Simulation summary

alpha-quartz SiO2, copper at an interstitial site next to aluminum on the silicon site, charge 0, C1 symmetry, local vibrational mode: the only one, mostly of atoms other than the defect's Al, in a phonon gap by HSE06 at r²SCAN's lattice (remark: its lab check passed, but had no case like this) → harmonic vibrational frequency 1015 1/cm